r²SCAN on r²SCAN+rVV10 geometries gives a Cl atom (bonded to Al, and to Al of the surface) of intact adsorbed AlMe2Cl on clean (0001)-oriented α-Al2O3 surface (coverage 0.73 per nm²) a Bader atomic charge q(Cl) in the electronic ground state of -0.83 e, a Q_Bader of Cl (final state, incl. core-hole charge) of -0.02 e and a screening electrons gained by the adsorbate with the core hole (Bader count, which overstates charge transfer) of 0.16.

r²SCAN on r²SCAN+rVV10 geometries gives a Cl atom (bonded to Mo, and to Hf of the surface) of intact adsorbed MoO2Cl2 on bare (001) surface of monoclinic HfO2 (coverage 0.95 per nm²) (remark: the surface is metastable, as it has a lower form; partly dissociated, with a bond stretched by over 18%; at best metastable, as a reacted form is lower; a bond of the surface opens) a Bader atomic charge q(Cl) in the electronic ground state of -0.61 e, a Q_Bader of Cl (final state, incl. core-hole charge) of 0.06 e and a screening electrons gained by the adsorbate with the core hole (Bader count, which overstates charge transfer) of 0.23.

r²SCAN on r²SCAN+rVV10 geometries predicts that a Cl atom (in Cl2Sn; bonded to Sn, and to Si of the surface; one of 2 alike) of reacted SnCl4 (split into Cl2Sn (on Si) and 2 × Cl (on Si)) on bare Si(100), with buckled dimers (p(2×2)) (coverage 0.85 per nm²) (remark: other products may be lower) has a Bader atomic charge q(Cl) in the electronic ground state of -0.71 e, a Q_Bader of Cl (final state, incl. core-hole charge) of -0.06 e, a screening electrons gained by the adsorbate with the core hole (Bader count, which overstates charge transfer) of 0.28 and a spread of the Cl 2p3/2 initial-state shifts across like atoms (highest minus lowest) of 0.25 eV.

r²SCAN on r²SCAN+rVV10 geometries gives a Cl atom (in Cl4Mo; bonded to Mo, and to Mo of the surface) of reacted MoCl5 (split into Cl4Mo (on Mo and O) and Cl (on Mo)) on Mo(110)-(2×1) with 0.5 ML of O in threefold hollow sites (coverage 0.89 per nm²) (remark: other products may be lower) a Bader atomic charge q(Cl) in the electronic ground state of -0.55 e, a Q_Bader of Cl (final state, incl. core-hole charge) of -0.02 e and a screening electrons gained by the adsorbate with the core hole (Bader count, which overstates charge transfer) of 0.64.

r²SCAN on r²SCAN+rVV10 geometries predicts that a Cl atom (in AlCl2; bonded to Al) of the adsorbed product of the step O-H* + AlCl3 → O-AlCl2* + HCl on amorphous SiO2 with 4.1 OH per nm² (coverage 0.69 per nm²) (remark: one small patch, and a learned potential made the glass; the surface is metastable, as it has a lower form; the product may have lower forms) has a Bader atomic charge q(Cl) in the electronic ground state of -0.80 e, a Q_Bader of Cl (final state, incl. core-hole charge) of 0.05 e and a screening electrons gained by the adsorbate with the core hole (Bader count, which overstates charge transfer) of 0.10.

r²SCAN on r²SCAN+rVV10 geometries gives a Cl atom (in ClSi; bonded to Si) of reacted SiH3Cl (split into ClSi (on Ir and O), 2 × H (on Ir) and OH (with O from the slab, with no bond to the surface)) on (2×2)-O_fcc/Ir(111) at θ_O = 0.25 (coverage 0.98 per nm²) (remark: other products may be lower) a Bader atomic charge q(Cl) in the electronic ground state of -0.72 e, a Q_Bader of Cl (final state, incl. core-hole charge) of -0.01 e and a screening electrons gained by the adsorbate with the core hole (Bader count, which overstates charge transfer) of 0.59.

r²SCAN on r²SCAN+rVV10 geometries gives a Cl atom (bonded to Al, and to Ru of the surface) of intact adsorbed AlCl3 on Ru(0001), with a quarter layer of O in hcp hollows (2×2) (coverage 0.99 per nm²) a Bader atomic charge q(Cl) in the electronic ground state of -0.69 e, a Q_Bader of Cl (final state, incl. core-hole charge) of -0.06 e and a screening electrons gained by the adsorbate with the core hole (Bader count, which overstates charge transfer) of 0.36.

r2SCAN predicts that one Cl atom captured by the Si monovacancy in NiSi [Pnma, No. 62] (Cl next to 6 Ni) has a Bader charge on Cl of -0.55 e and a chlorine atomic volume V from Bader partitioning of 15.2 Å³.